Compound	Space group	System	Theory	Result
In2AlN3	P-3m1	(11-20) surface, 4.7 Å film	GGA-PBEsol	surface energy γ 2.0 J/m²
Cu3AsSe4	I-42m	Cd substituting for Cu (site 1 of 2), 6.67% Cd	r²SCAN	lattice parameter a 5.620 angstrom; unit-cell edge length c 11.08 angstrom; ⟨d_NN⟩ (dopant site, 4-fold coordination) 2.645 angstrom; relative change in volume per atom 2.218 %
CoAu3Cu2Sn6	C2/m	-	PET-OMat-S (machine-learned potential)	E_form -0.1 eV/atom
CoNi3Cu2Al6	Amm2	Si substitutional on Al (Si(Al)) (next to 6 Al, 2 Cu and 6 Ni), site fraction 1/12	r2SCAN+rVV10+SOC	density of states within about 0.4 eV of the Fermi energy 0.360 states/eV per atom